* Ti3Rh6Fe2Co [No. 12]: PBEsol ΔH_mix relative to TiRh2Co (P4/mmm) and TiRh2Fe (P4/mmm) -2.245 meV/atom, Poisson's ratio (Hill) 0.288, vL (polycrystal) 6.156 km/s, polycrystalline shear wave velocity 3.359 km/s, θD^el 473.1 K